Calculated properties

formula; space group; system; method; remark; formation energy with Fermi level in mid gap [eV]
LiVO2(TeO3); P212121; Mo on V's site, in the growth that favours it most; r2SCAN with HSE06 band edges; further charges may be stable; -0.08
Ba2AlNbO6; Fm-3m, #225; La_Ba, optimal growth conditions for forming the defect; r2SCAN with HSE06 band edges; further charges may be stable; -1.03
Ag2MgGeO4; I-4, #82; Ge_Mg, equilibrated with the crystal's decomposition phases; r2SCAN with HSE06 band edges; further charges may be stable; 0.43
K2Zr(BO3)2; R-3m; Al on Zr's site, in the growth that favours it most; r2SCAN with HSE06 band edges; further charges may be stable; 0.59
ferroelectric LiTaO3; -; Gd_Li, optimal growth conditions for forming the defect; r2SCAN with HSE06 band edges; further charges may be stable; -1.83
TiS2; R-3m; Gd on Ti's site, in the growth that favours it most; r2SCAN+rVV10 with HSE06 band edges; further charges may be stable; 1.80
BaHf(BO3)2; R-3c, #167; Al_Hf, optimal growth conditions for forming the defect; r2SCAN with HSE06 band edges; further charges may be stable; -0.31
ordered Mg0.125Zn0.875O; Cm, #8; Cl_O, 2a site at x = 0.28, y = 0, z = 0.67, growth conditions giving the lowest defect formation energy; r2SCAN with HSE06 band edges; further charges may be stable; -0.46
Bi7Ta3O18; P1, #1; Ta_i, optimal growth conditions for forming the defect; r2SCAN with HSE06 band edges; -; 1.68
Hf2ON2; P1, #1; Fe_Hf, 1a site at x = 0.04, y = 0.25, z = 0.78, growth conditions giving the lowest defect formation energy; r2SCAN with HSE06 band edges; further charges may be stable; 2.78
alpha-NaFeO2-type SrHfN2; R-3m; Hf on Sr's site, in the growth that favours it most; r2SCAN with HSE06 band edges; further charges may be stable; -1.08
Ba3(BO3)P; P63/mmc, #194; P_O, optimal growth conditions for forming the defect; r2SCAN with HSE06 band edges; further charges may be stable; 1.75
Ba2Bi2O5; P21/c, #14; H_i, optimal growth conditions for forming the defect; r2SCAN with HSE06 band edges; -; 0.01
rutile SnO2; P42/mnm, #136; Sb_Sn, optimal growth conditions for forming the defect; r2SCAN with HSE06 band edges; further charges may be stable; -1.34
Zn2AlO2N; Cmc21, #36; S_N, equilibrated with the crystal's decomposition phases; r2SCAN with HSE06 band edges; further charges may be stable; 1.61
titanite-type CaGe2O5; C2/c, #15; Cl_O, 8f (0.19, 0.44, 0.93), growth conditions giving the lowest defect formation energy; r2SCAN with HSE06 band edges; further charges may be stable; 1.19